Simulation summary

compound  symmetry  case  functional  remark  energy per unit cross-sectional area to cleave into two relaxed surfaces [J m⁻²]
Ru  No. 194  (0001) cleavage through a layer of substitutional Ir on Ru sites, Ir areal density 3.95 nm⁻², i.e. 1 per 4 in-plane primitive cells, uncharged cell, interlayer spacing 2.13 Å at the cut  RPBE on rescaled r²SCAN geometries  not checked against measurements  4.75
Mo  No. 229  (100) cleavage through a layer of substitutional Se on Mo sites, Se areal density 2.52 nm⁻², i.e. 1 per 4 in-plane primitive cells, uncharged cell, interlayer spacing 1.58 Å at the cut  r2SCAN  not checked against measurements; r2SCAN probably overstates the clean faces' magnetism  5.50